{"compound": "Cr₂Cu₂Ba₂Te₅S", "space_group": "Pm, #6", "method": "DFT (r2SCAN)", "magnetic moment [μB per atom]": 0.50}